Simulation summary

formula, symmetry, system, method, remark, result
"dried amorphous SiO2, with strained, exposed Si and 1.4 free OH per nm²", -, "O atom (in C3H5O2; bonded to C) of reacted EtCOOH (split into C3H5O2 (on Si) and H (on O)), coverage 0.69 per nm²", r2SCAN+rVV10, "one small patch, and a learned potential made the glass; the surface is metastable, as it has a lower form; other products may be lower", oxygen–carbon bond length 1.21 angstrom; vertical distance above the highest heavy atom of the adsorbate-free surface 0.3 angstrom
amorphous HfO2 with 6.7 OH groups/nm², -, "O atom (in C5HF6O2; bonded to C; accepting an H bond from O) of reacted hexafluoroacetylacetone (enol) (split into C5HF6O2 (on Hf) and H (on O)), at a coverage of 0.84/nm²", r2SCAN+rVV10, "one small patch, and a learned potential made the glass; other products may be lower", oxygen–carbon bond length 1.24 angstrom; H···acceptor distance of the hydrogen bond accepted from O 1.69 angstrom; vertical distance above the highest heavy atom of the adsorbate-free surface -0.6 angstrom
4H-carborundum, P63mc, "O_i-O_i, 4H structure, net charge -2, Cs-symmetric geometry", PBEsol at r2SCAN's lattice, -, O–C bond length at the defect 1.429 angstrom; ⟨d(O–Si)⟩ over 2 Si neighbours of the defect O closest to Si 1.786 angstrom